When Li2ThBr6 in P-31m is calculated with BEEF-vdW, the volume is 32 Å³ per atom. When ZrVRu2 in P4/mmm is calculated with PET-OMat-S (machine-learned potential), the lowest optical phonon at the zone centre (negative if imaginary) is 110.1 cm⁻¹. When the Hf-Ta-W compound HfTa2W3 in No. 38 (on the lattice of TiTa2W3) is calculated with DFT (PBEsol), the density of states within about 0.2 eV of the Fermi level is 0.852 states/eV per atom, the Drude plasma energy (mean over directions) is 6.928 eV and the resistivity times mean free path, ρλ (mean over directions) is 6.631 10⁻¹⁶ Ω m². We ran PET-OMAD-S (machine-learned potential) on Zn2HgSbI3 in Pm and found that its energy of formation is -0.4 eV per atom. When the Hf-Ru compound Hf4Ru in No. 87 (at 6 GPa) is calculated with HSE06 hybrid DFT, the volume is 19 Å³ per atom. We ran SOGGA on chalcopyrite magnesium silicon nitride in No. 122 and found that its energy of formation is -1.3 eV per atom. When LaH2I in R-3m is calculated with rVV10, the volume is 21 Å³ per atom. We ran SevenNet-0 (machine-learned potential) on Ba2La2O2SeS2 in No. 12 and found that its volume is 28 Å³ per atom. We ran PET-OMAD-S (machine-learned potential) on Ge8SSe6Te in Cmmm and found that its volume is 22 Å³ per atom. When the Ta-Nb-Ni compound Ta3NbNi2 in No. 42 is calculated with DFT (PBEsol), the lowest optical phonon at the zone centre (negative if imaginary) is 78.64 cm⁻¹. We ran BEEF-vdW on the Ir-Cu compound IrCu2 in No. 164 and found that its lowest optical phonon at the zone centre (negative if imaginary) is 84.00 cm⁻¹. We ran SCAN+rVV10 on the calcium palladium aluminum germanide CaPdAlGe in No. 160 and found that its density of states within about 0.2 eV of the Fermi level is 0.515 states/eV per atom and its mean Fermi velocity is 5.144 10⁵ m/s. When the indium aluminum phosphide In5AlP6 in No. 25 is calculated with DFT (PBEsol), the bulk modulus is 70 GPa. When BaLaNO in No. 160 (+0.5% biaxial strain in the (10-10) plane) is calculated with AM05, the volume is 20 Å³ per atom. When the yttrium germanide YGe3 in No. 63 is calculated with DFT (PBEsol), the lowest optical phonon at the zone centre (negative if imaginary) is 59.90 cm⁻¹. We ran WC on Cs2KCuF6 in Fm-3m (-0.8% biaxial strain in the (111) plane) and found that its net moment is 0.2 μB per atom. When the niobium gallium boride Nb2GaB in No. 8 is calculated with DFT (PBEsol), the density of states within about 0.4 eV of the Fermi level is 0.379 states/eV per atom and the highest zone-centre vibration of the computed cell is 691.8 cm⁻¹. We ran DFT (PBEsol) on the cadmium zinc selenide Cd4ZnSe5 in No. 119 (remark: doubtful) and found that its mean electronic relative permittivity is 8.069 and its long-wavelength refractive index (mean over directions) is 2.841. When the yttrium hafnium nitride YHf2N3 in No. 139 is calculated with r2SCAN meta-GGA (remark: without LO-TO splitting), the top optical phonon is 520 cm⁻¹. We ran DFT (PBEsol) on the Ba-Sr-Mg-Cu compound BaSrMg4Cu4 in No. 65 and found that its density of states within about 0.4 eV of the Fermi level is 0.557 states/eV per atom, its shear modulus (Hill average) is 17.19 GPa, its Young's modulus (Hill average) is 45.61 GPa, its highest zone-centre vibration of the computed cell is 259.1 cm⁻¹, its energy of mixing from BaMg2Cu2 and SrMg2Cu2 in the I4/mmm structure is 2.310 meV/atom and its Poisson's ratio (Hill average) is 0.327. We ran HSE06 hybrid DFT on the Co-Ni-Pd compound CoNi3Pd2 in No. 156 (on the lattice of CoNi3Cu2) and found that its theoretical band gap is 0.0 eV. When the Ti-Nb-Mo-Ga compound Ti3NbMoGa3 in No. 99 is calculated with r2SCAN meta-GGA, the density is 6.994 g/cm³, the mean distance to the nearest neighbour is 2.713 Å, the lattice constant a is 3.819 Å, the lattice constant c is 8.817 Å and the mean distance from the Ga site to its 12 nearest neighbours is 2.850 Å. We ran r2SCAN meta-GGA on the lanthanum ruthenium bismuth oxide LaRuBiO6 in No. 149 and found that its net moment is 0.2 μB per atom. When the Fe-Pt-Ni-Pd compound Fe6Pt4NiPd in No. 139 is calculated with DFT (PBEsol), the energy of formation is -0.1 eV per atom.